Computed values

When ordered MgSe0.5S0.5 [P3m1] is calculated with r2SCAN (remark: signs depend on the cell's orientation), the ions' part of the Pockels coefficient (r33) is -1.58 pm/V, the ions' part of the Pockels coefficient (r13) is 0.45 pm/V, the ions' part of the Pockels coefficient (r51) is 0.43 pm/V and the ions' part of the Pockels coefficient (r22) is -0.01 pm/V.

We ran r2SCAN on O12P2STaY [Cc] (remark: signs depend on the cell's orientation) and found that its ions' part of the Pockels coefficient (r11) is -2.24 pm/V, its ions' part of the Pockels coefficient (r33) is 0.91 pm/V, its ions' part of the Pockels coefficient (r21) is 0.61 pm/V, its ions' part of the Pockels coefficient (r23) is -1.05 pm/V, its ions' part of the Pockels coefficient (r42) is -0.70 pm/V and its ions' part of the Pockels coefficient (r13) is 0.01 pm/V.

When orthorhombic lithium thiogallate is calculated with r2SCAN (remark: signs depend on the cell's orientation), the ions' part of the Pockels coefficient (r33) is 0.41 pm/V, the ions' part of the Pockels coefficient (r23) is -0.07 pm/V, the ions' part of the Pockels coefficient (r51) is -0.14 pm/V, the ions' part of the Pockels coefficient (r13) is -0.14 pm/V and the ions' part of the Pockels coefficient (r42) is -0.07 pm/V.

When MgO3Pt [R3c] is calculated with r2SCAN (remark: signs depend on the cell's orientation), the ions' part of the Pockels coefficient (r33) is -1.28 pm/V, the ions' part of the Pockels coefficient (r22) is 0.02 pm/V, the ions' part of the Pockels coefficient (r51) is -0.27 pm/V and the ions' part of the Pockels coefficient (r13) is -1.01 pm/V.